{"compound": "vitreous GeO2", "system": "reaction Ge-O + H2O → Ge-OH + H-O of one molecule with one Ge-O bond, at one 1.77 Å bond picked for a low transition state and for a low product, with the attacked Ge bonded to 4 O, and the leaving O to 2 Ge at an angle of 114° to the bond, with the molecule beside it, before it reacts", "method": "r2SCAN+rVV10", "remark": "a learned potential made the glass", "Bader charge on the attacked Ge atom [e]": 2.56, "Bader charge q(O) of the leaving atom [e]": -1.21, "AIM charge on the oxygen atom from the reactant molecule [e]": -1.30, "transferred-H Bader charge [e]": 0.67}